We ran PET-OMat-S (machine-learned potential) on ErRu2GeC (Cmcm) (remark: without LO-TO splitting) and found that its highest optical phonon frequency at Γ is 926 cm-1.
When InGa4AlP6 (Pmm2) (+3% uniaxial strain along [001], other dimensions held) is calculated with B3PW91, the calculated direct gap Eg,dir is 2.572 eV.